DFT results

Rh7Ga (Fm-3m), Cd_Ga defect, on 1 of 4 sublattice sites by r²SCAN+D3(BJ)-ATM → energy of substitution 1.51 eV
CsHgAlF6 (P312), H_i⁰ defect, supercell of 27 atoms by HSE06 (remark: doubtful) → theoretical widest DOS gap near the Fermi level EF 2.805 eV
Y10Ga3As3 (P-62m), Ga_Y⁰ defect (8-fold site), pure-element reservoirs, 32-atom supercell by HSE06 (remark: doubtful: it includes the strain energy of another functional's geometry) → E_f 0.82 eV
Pd2AuSnSb (P3m1), Au_Sb⁰ defect, pure-element reservoirs, 30-atom supercell by PET-OMAD-S (machine-learned potential) → E_f 0.70 eV